Calculations on rhombohedral Ca₃NiTiO₆ (R-3c, No. 167) (in the Ca₃NiMnO₆ lattice) with HSE06 yield a largest single-site spin moment (m_max) of 1.684 μ_B.

Calculations on triclinic Fe₂As₂N₃Br₃ (P1, No. 1) (in the Fe₂P₂N₃Br₃ lattice) with rVV10 yield a largest single-site spin moment (m_max) of 2.828 μ_B.